formula & case & theory & remark & transition-state level on the energy profile, with the gas-phase reactant as zero [eV] \\
\hline
the reaction SiH2Cl2* → SiH2Cl* + Cl* on Si-terminated CoSi2(111) precovered with 6.3 CH2CHCH2 per nm² & 1.12 nm² cell & optB88-vdW//rev-vdW-DF2 & the same calculation in rev-vdW-DF2 missed its lab check on clean surfaces' barriers; the layer rearranges into a higher form than its reference, and a lower one may exist; the search may have missed a lower arrangement of the layer; only an estimate, as no saddle converged & 6.45 \\